First-principles data

* AlN (aluminum nitride), Pd_{Al} defect: HSE06 d_NN(Pd–N) at q = +2 1.95 Å, displacement of Pd from the lattice site in charge state +2 0.12 Å, d_NN(Pd–N) at q = +1 1.99 Å, displacement of Pd from the lattice site in charge state +1 0.10 Å, d_NN(Pd–N) at q = 0 2.07 Å, displacement of Pd from the lattice site in charge state 0 0.01 Å